DFT results

1. PtN2O2 (space group R-3m): rVV10 (remark: doubtful: it relaxed to a cell whose proportions differ from the given one's by over 8%) CBM effective mass 3.71 mₑ
2. Cd3Sc3As3Se2S (space group Cm): r²SCAN+D3(BJ) CBM effective mass 0.23 mₑ
3. orthorhombic AgLaBaS2Se (space group Cmcm, no. 63): DFT (PBEsol) CBM effective mass 1.06 mₑ
4. trigonal RhKSe2 (space group P-3m1, no. 164): LDA+SOC CBM effective mass 0.32 mₑ
5. trigonal Sr3SSe2 (space group P-3m1, no. 164): DFT (r2SCAN) CBM effective mass 0.40 mₑ
6. tetragonal Sn4CdSe5 (space group I4/m, no. 87): vdW-DF CBM effective mass 0.21 mₑ
7. orthorhombic Tl2BaS4 (space group Cccm, no. 66): DFT (r2SCAN) CBM effective mass 0.50 mₑ
8. tetragonal CaBa3H4N4 (space group I4mm, no. 107): TPSS CBM effective mass 0.32 mₑ
9. trigonal SrH2CdO2Cl2 (space group P3m1, no. 156): mBEEF CBM effective mass 0.54 mₑ
10. orthorhombic CdGePSb (space group I2_12_12_1, no. 24): DFT (r2SCAN) (remark: doubtful: the gap is so narrow that the bands may be inverted) CBM effective mass 0.03 mₑ
11. AgCuAl2Se4 (space group I-42m): BEEF-vdW CBM effective mass 0.12 mₑ
12. rhombohedral PtCdH6 (space group R-3, no. 148): DFT (PBEsol) CBM effective mass 0.35 mₑ
13. Sr2HfPtO6 (space group C2/m): DFT (PBEsol) (remark: doubtful) CBM effective mass 0.48 mₑ
14. rhombohedral Cd6MgSeTe6 (space group R3m, no. 160): DFT (r2SCAN) CBM effective mass 0.11 mₑ
15. monoclinic TiAg4Te3S (space group Cm, no. 8): DFT (r2SCAN) CBM effective mass 0.91 mₑ
16. monoclinic HfLi2BaSe3S (space group Cm, no. 8): DFT (PBEsol) CBM effective mass 0.76 mₑ